Calculated properties

With DFT-r2SCAN, we obtain for hexagonal CaAuAs in #194 a calculated density of 7.72 g/cc, an energy relative to competing phases of -122 meV/atom, a cohesive energy of 3.78 eV per atom and a density of states at the Fermi energy of 0.03 per eV per atom.

With DFT-r2SCAN, we obtain for tetragonal CrAgAl2 in #99 a calculated density of 5.74 g/cc, an energy relative to competing phases of 52 meV/atom, a cohesive energy of 3.50 eV per atom and a density of states at the Fermi energy of 0.30 per eV per atom.

With DFT-r2SCAN, we obtain for orthorhombic MgZr2O5 in #63 a calculated density of 4.42 g/cc, an energy relative to competing phases of 56 meV/atom and a cohesive energy of 6.90 eV per atom.

Calculations on orthorhombic Sr2YMnO5 in #63 with r²SCAN+U yield a calculated density of 4.88 g/cc and an energy relative to competing phases of 167 meV/atom.

Calculations on rhombohedral BaZn3 in #166 (non-spin-polarized) with DFT-r2SCAN yield a calculated density of 5.67 g/cc, a cohesive energy of 1.84 eV per atom and a density of states at the Fermi energy of 0.56 per eV per atom.

With DFT-r2SCAN, we obtain for monoclinic Pd2HfO5 in #6 a calculated density of 8.26 g/cc, an energy relative to competing phases of 61 meV/atom, a cohesive energy of 5.28 eV per atom and a density of states at the Fermi energy of 0.11 per eV per atom.

Calculations on orthorhombic SrRh2Se4 in #62 with r²SCAN+rVV10 yield a calculated density of 6.96 g/cc, an energy relative to competing phases of 57 meV/atom and a cohesive energy of 4.48 eV per atom.

Calculations on orthorhombic Ti3BC in #63 with DFT-r2SCAN yield a calculated density of 4.59 g/cc, an energy relative to competing phases of 82 meV/atom, a cohesive energy of 6.30 eV per atom and a density of states at the Fermi energy of 0.65 per eV per atom.